Simulation summary

When the 180° polarization domain wall on the (010) plane of orthorhombic HfO2 (space group No. 29, Pca2_1) (with the tetragonal pattern reversed and the polar layers shifted by half a cell, strained across the polar axis by 0% along a and -1.5% along b) is calculated with LDA on r2SCAN+rVV10 geometries (remark: not checked against measurements; the cell's two walls differ), the domain wall energy is 291.3 mJ/m² and the barrier for the whole wall to move one step, with oxygen staying in its cation tetrahedron is 578.5 mJ/m².
When the 180° polarization domain wall on the (010) plane of orthorhombic Hf0.5Zr0.5O2 (space group No. 29, Pca2_1) (with the tetragonal pattern reversed and the polar layers in register, which is locally Pbca, cations ordered in planes that alternate along c, at -3% biaxial strain across the polar axis) is calculated with r2SCAN+rVV10 (remark: not checked against measurements), the domain wall energy is -90.6 mJ/m², the barrier for the whole wall to move one step, with oxygen staying in its cation tetrahedron is 423.4 mJ/m², the field that eliminates the Peierls barrier for rigid wall motion at 0 K, with oxygen retained in its cation tetrahedron is 25 MV/cm, the change in polarization across the wall, with oxygen staying in its cation tetrahedron is 127.5 μC/cm2 and the normal expansion at the domain wall, δ_⊥ is -4 pm.
We ran PBEsol on the 180° domain wall on (100) in polar orthorhombic (Pca21) ZrO2 (with the tetragonal pattern kept and the polar layers shifted by half a cell) (remark: not checked against measurements; the wall didn't survive in r2SCAN+rVV10) and found that its domain wall energy is 365.3 mJ/m² and its barrier for the whole wall to move one step, with oxygen staying in its cation tetrahedron is 6.9 mJ/m².